Calculated properties

We ran WC on TaNbO5 [P-1] (remark: doubtful: it includes the strain energy of another functional's geometry) and found that its ΔHf is -2.95 eV/atom.

We ran DFT-PBE on rhombohedral AlGaIn2Sb4 [R3m, rhombohedral] and found that its ΔHf is -0.12 eV/atom.

When monoclinic AlGa3N4 [C2/m, monoclinic] is calculated with SevenNet-l3i5 (machine-learned potential), the ΔHf is -0.30 eV/atom.

We ran DFT-PBE on monoclinic CdMg2O4Zn [Cm, monoclinic] and found that its ΔHf is -1.89 eV/atom.

When monoclinic Cu5Ni [C2/m, monoclinic] is calculated with PET-OMat-S (machine-learned potential), the ΔHf is 0.00 eV/atom.

We ran DFT-PBEsol on FeCo3Pd2 [P3m1] and found that its ΔHf is 0.09 eV/atom.

When tetragonal C8Hf7Zr [P4/mmm, tetragonal] is calculated with DFT (r2SCAN) (remark: doubtful: it includes the strain energy of another functional's geometry), the ΔHf is -1.13 eV/atom.

We ran PET-OMAD-S (machine-learned potential) on orthorhombic MoNb [Cmmm, orthorhombic] and found that its ΔHf is -0.06 eV/atom.